First-principles data

| Crystal | Symmetry | Method | Result |
|---|---|---|---|
| SrNbTeO6 | P-31c | r²SCAN | calculated electronic band gap E_g with SOC included 0.00 eV |
| RbAgYBr5 | C2/c | r2SCAN+rVV10 | volume per atom 34 Å3/atom |
| Rb2PtC4N4 | Imma, no. 74 | r²SCAN | pressure coefficient of the band gap dE_g/dP -369 meV/GPa; calculated ∂E_g/∂(ln V) 5.85 eV; calculated rate of change of the minimum vertical gap with the natural logarithm of volume 5.86 eV; B 15.8 GPa |
| ordered Ti2Se2.5S0.5 | C2/m, no. 12 | r²SCAN | width of the hyperbolic frequency range 0.18 eV; interband ε_2 averaged over 800–2500 nm 24 |